Q: What does HSE06 give for Cl_O in low-density a-InGaZnO₄ (5.24 g/cm³) (at an O site with original Ga–O bonds of 1.86 and 1.90 Å and Zn–O bonds of 2.03 and 2.27 Å, E_F at the CBM, referenced to ½Cl₂ and ½O₂) (remark: a learned potential made the glass; not checked against measurements; one site in one model; the ion has left its site, so it's more like an interstitial near a neutral vacancy; a lower form of another sort isn't counted)?
A: The E_form, charge state -1 is 2.53 eV.

Task: estimate the CCSD(T)//ωB97X-D3(BJ) result for the gas-phase dissociative electron attachment e⁻ + AlCl(OSiMe3) → AlCl⁻ + OSiMe3 (remark: not checked against measurements).
Answer: E_th (thermochemical, 0 K) 3.60 eV

Task: estimate the r2SCAN+rVV10 result for MoCl5 adsorbed on NH₂-functionalized α-cristobalite SiO₂(101) (4.9 groups nm⁻²) (1.63 nm² supercell) (remark: the slab has a lower form; the surface is metastable, as it has a lower form).
Answer: d_min(Mo_molecule–N_surface) 2.26 Å, max. Δd/d_0 of the molecule's Mo-Cl bonds on adsorption 4 % and Bader net charge of the adsorbate -0.22 e

Task: estimate the CCSD(T)//ωB97X-D3(BJ) result for the gas-phase dissociative ionization e⁻ + Pd(allyl)(NH2) → Pd(allyl)⁺ + NH2 + 2 e⁻ (remark: not checked against measurements).
Answer: E_th (thermochemical, 0 K) 9.36 eV

Task: estimate the r²SCAN result for the B1 TiN (001)–FCC Rh (111) contact (layers listed bottom to top, 11:16 commensurate supercell, up to 1.2% strain, close-packed directions misaligned by 4° between successive crystals) (remark: this method missed its lab check; an idealized interface; it has moments that may be an artifact).
Answer: work of adhesion between TiN (bottom) and Rh (top) 2.13 J m-2

Task: estimate the rev-vdW-DF2//r2SCAN+rVV10 result for the reaction Ge2H6(g) → Ge2H5* + H* (dissociative adsorption) at the two atoms of one dimer (bare Si and bare Si) on otherwise H-passivated Si(001)-2×1 surface (2.36 nm² surface cell) (remark: not checked against measurements).
Answer: adsorption energy before reaction (negative if bound) -0.47 eV and energy of the product relative to the separated reactants -2.46 eV

Task: estimate the r²SCAN result for a Ga atom (bonded to 4 O; 3.94 Å from the defect) at interstitial H (charge -1; as H on metal; nearest metals Ga at 1.6 Å, Ga at 1.7 Å, Ga at 2.5 Å, Ga at 2.6 Å and Ga at 3.2 Å) in amorphous Ga₂O₃ (remark: such values missed their lab check; a learned potential made the glass; usually not the lowest form at this charge).
Answer: ⁷¹Ga NMR quadrupolar coupling parameter C_Q 17.9 MHz and electric-field-gradient (EFG) asymmetry η 0.78

Task: estimate the rev-vdW-DF2 result for CH₃NH* → CH₃N* + H* on Al/Ni-terminated NiAl(110) (remark: not checked against measurements).
Answer: reaction energy for separately adsorbed reactants and products -0.26 eV

Task: estimate the optB88-vdW//rev-vdW-DF2 result for the elementary step CH₃C(O)CHC(CH₂)O* + * → CH₃CCHC(CH₂)O* + O* on Mo(321) (remark: the same calculation in rev-vdW-DF2 missed its lab check).
Answer: reaction barrier measured from the adsorbed reactant 0.68 eV

Q: What does LAK on r2SCAN geometries give for an H atom (neighbours Zn at 1.70 Å (which has 4 O), In at 2.28 Å (4 O); nearest O at 2.39 and 2.46 Å) with the most spin in its sphere at interstitial H (charge 0; as H on metal; nearest metals Zn at 1.7 Å, In at 2.3 Å, In at 2.5 Å, In at 3.1 Å and Zn at 3.2 Å) in amorphous InGaZnO_x (In/Ga/Zn molar ratio 5/1/6) (remark: a learned potential made the glass; the structure isn't a minimum in HSE06; this form is never the stable one in HSE06)?
A: The s-projected atomic spin population (PAW sphere) is 0.190 electrons.

Task: estimate the r2SCAN ΔSCF on HSE06 geometries result for an O atom (bonded to 2 Hf at 1.91 to 1.97 Å with an angle of 144°; 2.3 Å into the amorphous HfO2 from the SiO2/HfO2 interface nearest the channel's upper face) in a stack of La-doped HfO₂/SiO₂ bilayer on the Si(001) substrate (remark: atoms' shifts narrowly missed their lab check; one small model of the interface; includes this model's interface dipole).
Answer: O 1s XPS chemical shift referenced to the mean line in the interior of the amorphous SiO₂ above the channel -2.78 eV

Task: estimate the ωB97M-V/C-PCM//B3LYP-D4 result for Si–Si bond scission by HF₂⁻ in water for the silicon model cluster Si(SiH₃)₂(OH)–SiH₃ (1 further explicit water, etchant at 1 mol/L, associative path) (remark: this method missed its lab check; the change with temperature is unreliable; rough, as its top isn't a saddle; with so few waters the separated reactants lie too high, so the etchant seems too reactive).
Answer: base-10 logarithm of the per-bond Eyring rate in s⁻¹ at 80 °C and an etchant concentration of 1 mol L⁻¹ 1.2

Task: estimate the scalar-relativistic PBE0 result for the F + Nb system (two neutral atoms in free space) (energies in the center-of-mass system, classical scattering by the repulsive branch of the lowest state identified) (remark: not checked against measurements).
Answer: transport cross section at 100 eV 2.68 Å², transport cross section at 300 eV 1.65 Å², transport cross section at 1000 eV 0.845 Å² and transport cross section at 3000 eV 0.383 Å²

Task: estimate the PBEsol + transition-state theory with r2SCAN vibrations result for orthorhombic CaSi (No. 63) (off-stoichiometric, +0.2 at.% Ca) (remark: the same calculation in r2SCAN missed its lab check on diffusion in compounds; a lower path may exist).
Answer: Arrhenius activation energy of the c-axis mass-transport diffusion coefficient of Si (not the tracer coefficient) at 300 °C 0.81 eV, log10 of the mass-transport (non-tracer) diffusion coefficient of Si along the c axis in cm²/s at 100 °C -14.3, log10 of the mass-transport (non-tracer) diffusion coefficient of Si along the c axis in cm²/s at 300 °C -10.4 and log10 of the mass-transport (non-tracer) diffusion coefficient of Si along the c axis in cm²/s at 400 °C -9.4

Task: estimate the rev-vdW-DF2 result for the step in which adsorbed NbBr₅ and adsorbed SiCl₃ react to give adsorbed NbBr₄ and adsorbed SiBrCl₃ on Si-terminated NbSi₂(101̄2) (remark: further bonds break past the saddle).
Answer: Nb–Br distance in the transition state, breaking bond 3.30 Å, Br-Si bond length in the transition state (forming bond) 2.74 Å, magnitude of the imaginary frequency at the transition state in the rigid-slab approximation 123 1/cm, net atomic Bader charges summed over the adsorbate in the transition state -1.31 e and ZPE correction to E_a,fwd 0.00 eV

Task: estimate the r2SCAN + T-matrix and Boltzmann transport result for a Li interstitial defect (Liᵢ) in monoclinic HfO₂ (defect charge +1, conc. 1E20 cm-3, w/o free-carrier scattering, directional avg.) (remark: this method missed its lab check on dopants that give free carriers; the defect's scattering is probably a little low; the host's anharmonic force constants fit less well than usual).
Answer: phononic thermal conductivity k_ph at 200 K 18.6 W/mK, phononic thermal conductivity k_ph at 400 K 8.91 W/mK and phononic thermal conductivity k_ph at 600 K 6.07 W/mK